Computed values

Within r2SCAN+D3(BJ), Te substituting for Cl in YOCl [R-3m] (1 in 8) is found to have a substitution energy of 3.97 eV. Within DFT (PBEsol), platinum palladium germanide (PtPdGe₄) [R-3m] is found to have an electronic DOS in a window of about ±0.4 eV centered on the Fermi energy of 0.412 states/eV per atom. Within SevenNet-0 (machine-learned potential), the (001) surface of BaMgO2 [Pnma] (6.0 Å film) is found to have a surface energy σ of 0.72 J m-2. Tin on the silicon site (3-fold site) in lanthanum copper silicide (La₂CuSi₂) [C2/m] (substitution level 1/12) was studied in r2SCAN meta-GGA, where its electronic DOS in a window of about ±0.4 eV centered on the Fermi energy equals 0.580 states/eV per atom. Within DFT (PBEsol), a (100) film of CoGe2 (about 7 Å thick) is found to have an electronic DOS in a window of about ±0.2 eV centered on the Fermi energy of 0.570 states/eV per atom. The (001) surface of PdIn [P213] (10.4 Å film) was studied in HSE06 hybrid DFT (remark: doubtful), where its electronic DOS in a window of about ±0.2 eV centered on the Fermi energy equals 0.267 states/eV per atom. Platinum on the silver site in AgAsCuO₄ [I-4] (substitution level 1/4) was studied in r2SCAN meta-GGA, where its substitution energy equals 1.47 eV. Within r2SCAN+D3(BJ), Mo₂S₅Se₃Sn₂ [Cm] is found to have an a-axis lattice constant of 12.98 Å, a b of 3.429 Å and a c lattice constant of 12.28 Å. Within r2SCAN meta-GGA, intermetallic Ir₃Co [P-6m2] is found to have an a-axis lattice constant of 2.699 Å and a c lattice constant of 8.594 Å. F₄NbOTl(100) [C2] (9.3 Å slab) was studied in HLE16, where its calculated energy band gap equals 3.69 eV. intermetallic Pd₇Cu₄In [P-1] was studied in SevenNet-0 (machine-learned potential), where its bulk elastic modulus equals 149 GPa. Within DFT (PBEsol), a neutral oxygen monovacancy (site 4 of 4) in O₇Si₂TiY [C2] (supercell of 33 atoms) is found to have a total spin magnetic moment of the cell of 3 μB and a maximum atom-resolved spin moment of 0.722 μB. Cadmium on the gallium site in C₂GaSiTi₄ [P-6m2] (substitution level 1/4) was studied in WC, where its electronic DOS in a window of about ±0.4 eV centered on the Fermi energy equals 0.406 states/eV per atom. SeTeZn₂ [Cm] was studied in DFT (PBEsol), where its a-axis lattice constant equals 15.35 Å, its b equals 4.136 Å and its c lattice constant equals 9.844 Å. La₄N₂Sb [Cmcm] was studied in r2SCAN meta-GGA, where its bulk elastic modulus equals 75 GPa. GeLa₂Ni₂Si(11-20) [P-6m2] (8.1 Å slab) was studied in r2SCAN meta-GGA, where its surface energy σ equals 1.39 J m-2.